Relaxed structures from a DFT study of interstitial H at the Al core of the 30° Shockley partial in AlSb (F-43m)

They can include metastable forms and reference structures, such as a clean host or a free molecule. Learned potentials proposed many of the starting structures, and made any amorphous part.

The defect in the perfect supercell (Al288HSb288, net moment 1 μB), relaxed in r2SCAN:
577
Lattice="22.7057 -21.4071 0 22.7057 21.4071 0 0 0 17.4789" pbc="T T T"
Sb 25.229 -15.164 -0.002
Al 27.752 -14.273 0
Sb 20.182 -11.596 -0.002
Sb 27.752 -11.597 0.001
Al 22.705 -10.705 0
Al 30.275 -10.706 0.001
Sb 22.704 -8.03 0.002
Sb 30.274 -8.031 0.006
Al 17.661 -7.136 -0.001
Al 25.227 -7.139 0.004
Al 32.797 -7.137 0.002
Sb 17.66 -4.46 0
Sb 25.219 -4.463 0.011
Sb 32.808 -4.462 0.032
Al 20.184 -3.57 0.003
Al 27.74 -3.571 0.017
Sb 12.615 -0.892 -0.001
Sb 20.184 -0.894 0.004
Sb 27.753 -0.895 0.015
Sb 35.323 -0.905 0.028
Sb 42.894 -0.89 -0.001
Al 15.139 -0.002 0
Al 22.708 -0.003 0.007
Al 30.279 -0.005 0.013
Sb 7.569 2.675 -0.002
Sb 15.139 2.674 0.001
Sb 22.708 2.674 0.005
Sb 30.275 2.673 0.011
Sb 37.843 2.676 0
Al 10.092 3.566 -0.001
Al 17.662 3.565 0.002
Al 25.232 3.566 0.007
Al 32.795 3.578 0.011
Sb 10.092 6.242 0.001
Sb 17.663 6.241 0.001
Sb 25.23 6.242 0.004
Sb 32.796 6.252 0.006
Al 12.617 7.13 0.002
Al 20.185 7.136 0
Al 27.753 7.135 0.004
Al 35.321 7.137 -0.001
Sb 12.617 9.804 0.005
Sb 27.753 9.811 -0.001
Al 21.443 -17.839 2.182
Sb 21.444 -15.163 2.182
Sb 29.014 -15.164 2.184
Al 16.398 -14.272 2.183
Al 23.967 -14.272 2.183
Sb 16.398 -11.595 2.183
Sb 23.967 -11.596 2.185
Sb 31.537 -11.598 2.187
Al 11.354 -10.703 2.182
Al 18.921 -10.704 2.183
Al 26.491 -10.705 2.186
Sb 11.353 -8.027 2.181
Sb 18.921 -8.028 2.184
Sb 26.491 -8.029 2.189
Sb 34.059 -8.03 2.189
Al 13.876 -7.135 2.183
Al 21.444 -7.137 2.187
Al 29.015 -7.138 2.191
Al 36.581 -7.131 2.173
Sb 6.309 -4.459 2.179
Sb 13.875 -4.46 2.183
Sb 21.442 -4.462 2.19
Sb 29.014 -4.462 2.196
Sb 36.575 -4.457 2.152
Al 8.832 -3.567 2.181
Al 16.399 -3.569 2.184
Al 23.964 -3.57 2.195
Al 31.54 -3.573 2.207
Al 39.097 -3.569 2.17
Sb 1.264 -0.891 2.181
Sb 8.831 -0.892 2.182
Sb 16.4 -0.893 2.186
Sb 23.969 -0.894 2.194
Sb 31.538 -0.896 2.203
Sb 39.103 -0.892 2.184
Al 3.786 0.001 2.181
Al 11.354 0 2.183
Al 18.923 -0.002 2.188
Al 26.494 -0.002 2.199
Al 34.062 -0.005 2.203
Al 41.626 -0.001 2.181
Sb 3.785 2.676 2.182
Sb 11.354 2.675 2.184
Sb 18.924 2.673 2.187
Sb 26.491 2.674 2.195
Sb 34.059 2.674 2.19
Sb 41.627 2.676 2.182
Al 6.307 3.568 2.183
Al 13.878 3.565 2.186
Al 21.447 3.567 2.189
Al 29.016 3.564 2.195
Al 36.581 3.566 2.185
Sb 13.879 6.24 2.187
Sb 21.447 6.243 2.186
Sb 29.014 6.241 2.19
Sb 36.581 6.243 2.184
Al 8.831 7.134 2.185
Al 16.398 7.141 2.18
Al 23.969 7.135 2.187
Al 31.535 7.139 2.19
Sb 16.396 9.82 2.174
Sb 23.969 9.811 2.183
Sb 31.535 9.815 2.185
Al 11.354 10.702 2.187
Al 18.92 10.707 2.179
Al 26.492 10.703 2.183
Sb 18.917 13.383 2.176
Sb 26.491 13.379 2.179
Al 21.44 14.274 2.175
Al 29.014 14.273 2.18
Sb 21.434 16.949 2.168
Al 23.961 17.841 2.173
Al 35.324 -3.571 4.349
Sb 22.706 -18.73 4.366
Al 25.229 -17.839 4.366
Sb 17.66 -15.164 4.367
Sb 25.229 -15.163 4.368
Al 20.183 -14.272 4.367
Al 27.752 -14.272 4.369
Sb 12.615 -11.595 4.367
Sb 20.183 -11.596 4.368
Sb 27.753 -11.596 4.371
Al 15.137 -10.703 4.367
Al 22.706 -10.704 4.37
Al 30.276 -10.705 4.372
Sb 15.137 -8.027 4.367
Sb 22.707 -8.028 4.371
Sb 30.277 -8.03 4.375
Al 10.092 -7.135 4.365
Al 17.661 -7.136 4.369
Al 25.231 -7.138 4.374
Al 32.802 -7.139 4.377
Sb 10.092 -4.459 4.366
Sb 17.659 -4.46 4.37
Sb 25.231 -4.462 4.378
Sb 32.801 -4.463 4.39
Sb 40.364 -4.458 4.359
Al 5.046 -3.566 4.361
Al 12.615 -3.568 4.368
Al 20.181 -3.569 4.373
Al 27.757 -3.572 4.383
Sb 5.047 -0.891 4.365
Sb 12.615 -0.892 4.368
Sb 20.184 -0.893 4.374
Sb 27.756 -0.896 4.385
Sb 35.322 -0.895 4.387
Sb 42.891 -0.891 4.364
Al 0.001 0.001 4.365
Al 7.57 0.001 4.367
Al 15.139 -0.001 4.37
Al 22.708 -0.001 4.378
Al 30.282 -0.007 4.39
Al 37.844 -0.003 4.371
Sb 7.569 2.676 4.368
Sb 15.139 2.674 4.371
Sb 22.707 2.675 4.375
Sb 30.278 2.67 4.381
Sb 37.843 2.675 4.37
Al 10.092 3.567 4.369
Al 17.662 3.568 4.369
Al 25.231 3.567 4.378
Al 32.801 3.564 4.376
Al 40.365 3.567 4.367
Sb 10.093 6.242 4.37
Sb 17.662 6.244 4.364
Sb 25.23 6.243 4.374
Sb 32.798 6.242 4.372
Al 12.616 7.133 4.37
Al 20.184 7.136 4.369
Al 27.753 7.134 4.374
Al 35.321 7.135 4.369
Sb 12.616 9.808 4.371
Sb 20.183 9.813 4.365
Sb 27.753 9.811 4.369
Al 15.138 10.705 4.363
Al 22.706 10.705 4.366
Al 30.274 10.707 4.368
Sb 15.136 13.38 4.363
Sb 22.705 13.381 4.361
Sb 30.274 13.383 4.366
Al 17.657 14.274 4.361
Al 25.228 14.273 4.362
Sb 25.228 16.948 4.357
Al 20.181 17.841 4.357
Al 36.583 -7.127 6.548
Sb 6.305 -4.458 6.548
Sb 36.575 -4.455 6.542
Al 8.829 -3.567 6.55
Al 39.097 -3.571 6.544
Sb 1.263 -0.89 6.55
Al 3.785 0.002 6.55
Al 41.629 -0.001 6.55
Sb 16.403 9.804 6.545
Al 18.923 10.704 6.549
Sb 18.923 13.38 6.547
Sb 26.489 13.381 6.548
Al 21.445 14.273 6.546
Al 29.012 14.274 6.55
Sb 21.452 16.948 6.538
Al 23.972 17.842 6.543
Al 21.444 -17.839 6.551
Sb 21.444 -15.163 6.552
Sb 29.014 -15.164 6.554
Al 16.399 -14.271 6.552
Al 23.967 -14.271 6.553
Sb 16.399 -11.595 6.552
Sb 23.968 -11.596 6.554
Sb 31.538 -11.597 6.557
Al 11.354 -10.703 6.551
Al 18.922 -10.704 6.552
Al 26.491 -10.705 6.556
Sb 11.353 -8.027 6.551
Sb 18.922 -8.028 6.553
Sb 26.493 -8.029 6.558
Sb 34.064 -8.033 6.561
Al 13.877 -7.135 6.552
Al 21.446 -7.137 6.556
Al 29.018 -7.138 6.562
Sb 13.876 -4.459 6.553
Sb 21.444 -4.461 6.557
Sb 29.019 -4.463 6.569
Al 16.399 -3.568 6.555
Al 23.967 -3.57 6.56
Al 31.548 -3.579 6.583
Sb 8.831 -0.892 6.552
Sb 16.4 -0.892 6.556
Sb 23.97 -0.894 6.563
Sb 31.544 -0.9 6.58
Sb 39.109 -0.894 6.555
Al 11.354 0 6.553
Al 18.923 0.001 6.558
Al 26.495 -0.003 6.568
Al 34.069 -0.006 6.578
Sb 3.785 2.677 6.551
Sb 11.354 2.675 6.554
Sb 18.923 2.677 6.556
Sb 26.493 2.674 6.563
Sb 34.06 2.673 6.564
Sb 41.628 2.676 6.552
Al 6.308 3.568 6.553
Al 13.877 3.566 6.555
Al 21.446 3.568 6.559
Al 29.017 3.564 6.564
Al 36.583 3.566 6.557
Sb 13.878 6.241 6.556
Sb 21.446 6.244 6.555
Sb 29.015 6.241 6.559
Sb 36.582 6.243 6.554
Al 8.831 7.135 6.555
Al 16.401 7.131 6.55
Al 23.969 7.137 6.557
Al 31.537 7.138 6.555
Sb 23.967 9.813 6.553
Sb 31.536 9.814 6.552
Al 11.356 10.701 6.557
Al 26.49 10.705 6.552
Sb 22.707 -18.729 8.735
Al 25.23 -17.838 8.736
Sb 17.661 -15.162 8.737
Sb 25.229 -15.163 8.737
Al 20.183 -14.271 8.737
Al 27.752 -14.273 8.739
Sb 12.616 -11.594 8.736
Sb 20.183 -11.595 8.737
Sb 27.752 -11.598 8.741
Al 15.139 -10.702 8.736
Al 22.706 -10.704 8.739
Al 30.275 -10.706 8.743
Sb 15.138 -8.026 8.737
Sb 22.707 -8.028 8.74
Sb 30.276 -8.032 8.748
Al 10.092 -7.135 8.735
Al 17.662 -7.135 8.738
Al 25.231 -7.138 8.743
Al 32.799 -7.14 8.743
Sb 10.091 -4.459 8.735
Sb 17.661 -4.459 8.739
Sb 25.226 -4.463 8.744
Sb 40.385 -4.46 8.719
Al 5.045 -3.566 8.733
Al 12.614 -3.568 8.737
Al 20.184 -3.568 8.742
Sb 5.047 -0.891 8.735
Sb 12.615 -0.892 8.738
Sb 20.184 -0.891 8.743
Sb 42.892 -0.89 8.735
Al 0.002 0.002 8.735
Al 7.569 0.001 8.736
Al 15.138 -0.001 8.74
Al 22.709 -0.001 8.746
Al 37.844 0.001 8.737
Sb 7.569 2.676 8.737
Sb 15.139 2.675 8.74
Sb 22.708 2.675 8.744
Sb 30.28 2.672 8.75
Sb 37.845 2.678 8.742
Al 10.092 3.567 8.739
Al 17.662 3.568 8.741
Al 25.232 3.567 8.747
Al 32.8 3.574 8.747
Al 40.367 3.569 8.737
Sb 10.092 6.241 8.739
Sb 17.662 6.243 8.739
Sb 25.231 6.243 8.742
Sb 32.797 6.249 8.739
Al 12.615 7.133 8.74
Al 20.184 7.137 8.74
Al 27.754 7.135 8.742
Al 35.322 7.137 8.739
Sb 12.616 9.808 8.742
Sb 20.183 9.813 8.737
Sb 27.752 9.812 8.738
Al 15.142 10.692 8.729
Al 22.706 10.706 8.737
Al 30.275 10.705 8.737
Sb 15.145 13.362 8.724
Sb 22.705 13.381 8.734
Sb 30.274 13.381 8.735
Al 17.662 14.271 8.733
Al 25.228 14.274 8.733
Sb 25.229 16.949 8.732
Al 20.195 17.841 8.723
Sb 32.809 -4.473 8.768
Al 27.749 -3.574 8.751
Al 35.338 -3.58 8.768
Sb 27.756 -0.897 8.754
Sb 35.333 -0.899 8.761
Al 30.283 -0.007 8.766
Al 21.445 -17.838 10.92
Sb 21.445 -15.162 10.921
Sb 29.013 -15.165 10.924
Al 16.4 -14.269 10.921
Al 23.967 -14.272 10.922
Sb 16.4 -11.593 10.921
Sb 23.966 -11.597 10.923
Sb 31.537 -11.599 10.927
Al 11.354 -10.703 10.921
Al 18.923 -10.702 10.922
Al 26.489 -10.706 10.925
Sb 11.353 -8.027 10.92
Sb 18.923 -8.026 10.923
Sb 26.491 -8.031 10.928
Sb 34.061 -8.03 10.933
Al 36.601 -7.18 10.923
Al 13.877 -7.135 10.921
Al 21.447 -7.136 10.925
Al 29.012 -7.13 10.928
Sb 6.307 -4.458 10.919
Sb 13.876 -4.459 10.922
Sb 21.445 -4.46 10.927
Sb 29.018 -4.458 10.926
Sb 36.682 -4.53 10.877
Al 8.83 -3.567 10.92
Al 16.399 -3.568 10.924
Al 23.969 -3.57 10.93
Al 39.154 -3.571 10.918
Sb 1.263 -0.891 10.919
Sb 8.831 -0.891 10.921
Sb 16.4 -0.892 10.925
Sb 23.97 -0.894 10.931
Sb 39.106 -0.893 10.925
Al 3.785 0.001 10.92
Al 11.354 0 10.923
Al 18.923 0 10.927
Al 26.495 -0.003 10.937
Al 41.627 -0.001 10.92
Sb 3.785 2.676 10.921
Sb 11.354 2.675 10.924
Sb 18.924 2.676 10.927
Sb 26.494 2.674 10.932
Sb 34.056 2.667 10.921
Sb 41.63 2.677 10.921
Al 6.308 3.567 10.922
Al 13.877 3.566 10.925
Al 21.447 3.568 10.928
Al 29.018 3.565 10.933
Al 36.572 3.568 10.923
Sb 13.878 6.241 10.925
Sb 21.446 6.244 10.926
Sb 29.015 6.242 10.928
Sb 36.584 6.245 10.923
Al 8.831 7.134 10.924
Al 16.4 7.135 10.924
Al 23.969 7.136 10.926
Al 31.538 7.137 10.926
Sb 16.399 9.81 10.922
Sb 23.968 9.812 10.923
Sb 31.536 9.814 10.922
Al 11.354 10.704 10.928
Al 18.921 10.705 10.921
Al 26.491 10.704 10.922
Sb 18.922 13.38 10.921
Sb 26.49 13.38 10.919
Al 21.443 14.274 10.918
Al 29.012 14.273 10.919
Sb 21.445 16.95 10.917
Al 23.967 17.841 10.917
Al 31.565 -3.58 10.967
Sb 31.543 -0.9 10.953
Al 34.078 -0.028 10.961
H 34.121 -2.721 11.057
Al 34.91 -3.281 12.399
Sb 22.706 -18.731 13.106
Al 25.228 -17.841 13.106
Sb 17.666 -15.152 13.107
Sb 25.226 -15.167 13.107
Al 20.187 -14.266 13.106
Al 27.748 -14.278 13.109
Sb 12.615 -11.595 13.106
Sb 20.185 -11.591 13.107
Sb 27.744 -11.606 13.11
Al 15.138 -10.703 13.106
Al 22.708 -10.702 13.109
Al 30.265 -10.718 13.111
Sb 15.138 -8.027 13.107
Sb 22.707 -8.027 13.11
Sb 30.258 -8.049 13.114
Al 32.787 -7.185 13.132
Al 10.092 -7.135 13.104
Al 17.661 -7.136 13.107
Al 25.231 -7.137 13.111
Sb 10.092 -4.459 13.105
Sb 17.66 -4.46 13.109
Sb 25.229 -4.461 13.116
Sb 40.376 -4.458 13.122
Al 5.045 -3.566 13.103
Al 12.615 -3.568 13.107
Al 20.183 -3.569 13.111
Al 27.755 -3.575 13.11
Sb 5.047 -0.891 13.105
Sb 12.615 -0.892 13.108
Sb 20.184 -0.893 13.113
Sb 27.752 -0.897 13.124
Sb 42.891 -0.891 13.105
Al 0.001 0.001 13.104
Al 7.569 0 13.106
Al 15.139 -0.001 13.11
Al 22.708 -0.002 13.115
Al 30.274 -0.002 13.12
Al 37.882 0.024 13.125
Sb 7.569 2.675 13.107
Sb 15.139 2.674 13.11
Sb 22.709 2.674 13.114
Sb 30.278 2.675 13.12
Sb 37.855 2.697 13.107
Al 10.092 3.566 13.108
Al 17.662 3.567 13.111
Al 25.232 3.566 13.116
Al 32.803 3.566 13.104
Al 40.374 3.581 13.105
Sb 10.092 6.241 13.11
Sb 17.662 6.242 13.109
Sb 25.231 6.242 13.112
Sb 32.798 6.243 13.111
Al 12.615 7.132 13.109
Al 20.184 7.136 13.11
Al 27.754 7.135 13.111
Al 35.321 7.136 13.107
Sb 12.616 9.806 13.112
Sb 20.183 9.812 13.107
Sb 27.753 9.812 13.107
Al 15.14 10.697 13.113
Al 22.706 10.705 13.107
Al 30.275 10.706 13.107
Sb 15.139 13.367 13.125
Sb 22.705 13.381 13.104
Sb 30.274 13.381 13.105
Al 17.656 14.274 13.104
Al 25.228 14.273 13.103
Sb 25.229 16.948 13.103
Al 20.187 17.841 13.107
Sb 32.71 -4.534 13.189
Sb 35.358 -0.788 13.184
Sb 36.481 -4.392 15.122
Al 21.444 -17.838 15.291
Sb 21.444 -15.162 15.292
Sb 29.013 -15.165 15.294
Al 16.399 -14.269 15.292
Al 23.967 -14.272 15.293
Sb 16.399 -11.593 15.292
Sb 23.966 -11.597 15.294
Sb 31.536 -11.6 15.295
Al 11.354 -10.703 15.291
Al 18.922 -10.703 15.292
Al 26.489 -10.707 15.296
Sb 11.353 -8.027 15.29
Sb 18.922 -8.027 15.293
Sb 26.488 -8.031 15.298
Sb 34.072 -8.044 15.31
Al 13.877 -7.135 15.291
Al 21.445 -7.137 15.295
Al 29.011 -7.14 15.301
Al 36.566 -7.059 15.269
Sb 6.307 -4.459 15.288
Sb 13.876 -4.46 15.292
Sb 21.443 -4.461 15.297
Sb 28.992 -4.464 15.313
Al 8.83 -3.567 15.29
Al 16.399 -3.569 15.294
Al 23.967 -3.571 15.299
Al 39.022 -3.581 15.266
Sb 1.263 -0.891 15.289
Sb 8.831 -0.892 15.291
Sb 16.4 -0.893 15.295
Sb 23.968 -0.895 15.302
Sb 31.538 -0.896 15.309
Sb 39.121 -0.9 15.303
Al 3.785 0.001 15.289
Al 11.354 -0.001 15.293
Al 18.924 -0.001 15.297
Al 26.492 -0.004 15.306
Al 34.054 0.021 15.347
Al 41.634 0 15.294
Sb 3.785 2.676 15.291
Sb 11.354 2.675 15.293
Sb 18.924 2.675 15.296
Sb 26.493 2.673 15.303
Sb 34.054 2.694 15.307
Sb 41.629 2.677 15.29
Al 6.307 3.567 15.293
Al 13.877 3.566 15.294
Al 21.447 3.567 15.298
Al 29.016 3.566 15.302
Al 36.583 3.569 15.294
Sb 13.877 6.241 15.295
Sb 21.447 6.243 15.295
Sb 29.014 6.243 15.298
Sb 36.582 6.246 15.293
Al 8.83 7.133 15.295
Al 16.4 7.131 15.295
Al 23.97 7.135 15.296
Al 31.537 7.137 15.295
Sb 16.402 9.805 15.295
Sb 23.968 9.811 15.292
Sb 31.536 9.813 15.292
Al 11.357 10.694 15.3
Al 18.922 10.706 15.292
Al 26.491 10.704 15.292
Sb 18.92 13.381 15.29
Sb 26.49 13.38 15.289
Al 21.442 14.273 15.289
Al 29.013 14.273 15.289
Sb 21.448 16.948 15.29
Al 23.969 17.841 15.288
Al 31.512 -3.574 15.351
Al 35.343 -3.587 17.397
Sb 22.706 -18.73 17.475
Al 25.228 -17.839 17.476
Sb 17.66 -15.163 17.476
Al 20.182 -14.272 17.476
Sb 12.615 -11.594 17.476
Al 15.138 -10.702 17.477
Sb 15.137 -8.027 17.477
Al 10.092 -7.135 17.474
Sb 10.092 -4.459 17.474
Sb 40.339 -4.454 17.452
Al 5.047 -3.566 17.474
Al 12.615 -3.568 17.476
Sb 5.047 -0.891 17.474
Al 0.003 0.001 17.475
Al 7.57 0 17.476
Al 37.841 -0.002 17.475
Al 40.366 3.568 17.475
Sb 20.185 9.811 17.477
Al 15.131 10.718 17.465
Al 22.707 10.704 17.477
Al 30.275 10.704 17.477
Sb 15.124 13.4 17.455
Sb 22.706 13.38 17.473
Sb 30.275 13.38 17.474
Al 17.649 14.279 17.468
Al 25.229 14.272 17.473
Sb 25.23 16.948 17.472
Al 20.164 17.842 17.459
